Simulation summary

Task: estimate the PET-OMat-S (machine-learned potential) result for Y4GeAsSe2 (P2/m).
Answer: bulk modulus B 70 GPa

Task: estimate the PBEsol result for FeSiAl (I4mm).
Answer: bulk modulus B 163 GPa

Q: What does PBEsol give for the strontium platinum silicide Sr2Pt6Si (C2/m)?
A: The bulk modulus B is 151 GPa.

Task: estimate the rVV10 result for Hf4NbS8Te2 (P3m1).
Answer: bulk modulus B 38 GPa

Task: estimate the MACE-MPA-0 (machine-learned potential) result for intermetallic Mn2Fe2Pd3 (Imm2).
Answer: bulk modulus B 112 GPa

Task: estimate the PET-OMat-S (machine-learned potential) result for Li2InScSSe3 (P1).
Answer: bulk modulus B 31 GPa

Task: estimate the PET-OMat-S (machine-learned potential) result for the beryllium manganese oxide BeMnO2 (I-42d) (remark: not the ground state).
Answer: bulk modulus B 148 GPa

Task: estimate the PET-OMat-S (machine-learned potential) result for intermetallic TiNi6Pb (P4/mmm).
Answer: bulk modulus B 162 GPa

Task: estimate the SevenNet-0 (machine-learned potential) result for Zr4C3O (R-3m).
Answer: bulk modulus B 227 GPa

Task: estimate the PBEsol result for intermetallic Mo4CrW5Co2 (C2/m).
Answer: bulk modulus B 279 GPa

Task: estimate the r2SCAN+D3(BJ) result for La2S2Se (R-3m).
Answer: bulk modulus B 29 GPa

Task: estimate the PET-OMAD-S (machine-learned potential) result for the lithium indium gallium selenide Li2InGaSe4 (I-42m).
Answer: bulk modulus B 16 GPa

Task: estimate the PET-OMAD-S (machine-learned potential) result for the magnesium cadmium mercury selenide MgCd2Hg2Se5 (C2/m).
Answer: bulk modulus B 64 GPa

Q: What does MACE-MPA-0 (machine-learned potential) give for the tantalum palladium silicide Ta3PdSi3 (C2/m)?
A: The bulk modulus B is 226 GPa.

Task: estimate the PET-OMat-S (machine-learned potential) result for Au2Sn3 (P63/mmc).
Answer: bulk modulus B 64 GPa

In the lab, AlSb (zincblende, F-43m) shows a bulk modulus of 58.2 GPa.
Task: estimate the WC result for wurtzite AlSb (P63mc).
Answer: bulk modulus B 54 GPa

Q: What does MACE-MPA-0 (machine-learned potential) give for HfTa3SiC2 (Cmcm)?
A: The bulk modulus B is 258 GPa.

Q: What does PET-OMAD-S+D3(BJ) (machine-learned potential) give for In7N2PAs4 (Imm2)?
A: The bulk modulus B is 77 GPa.

Q: What does PET-OMat-S+D3(BJ) (machine-learned potential) give for CsKLaBiTe4 (P2/m)?
A: The bulk modulus B is 27 GPa.

Q: What does r2SCAN give for the calcium platinum nitride CaPtN (P42/mmc) (on the lattice of BaPtN)?
A: The bulk modulus B is 51 GPa.

Q: What does CHGNet 0.3.0 (machine-learned potential) give for the cobalt tungsten fluoride CoWF6 (R-3)?
A: The bulk modulus B is 31 GPa.

Q: What does PET-OMat-S (machine-learned potential) give for intermetallic Mn2Ni3Zn (P-3m1)?
A: The bulk modulus B is 165 GPa.

Task: estimate the r2SCAN result for NaTiS2 (sodium titanium disulfide) (P-3m1).
Answer: bulk modulus B 67 GPa

Q: What does PBEsol+D3(BJ) give for NaGaGeO4 (I-4) (remark: doubtful: it relaxed to a cell whose proportions differ from the given one's by over 8%)?
A: The bulk modulus B is 46 GPa.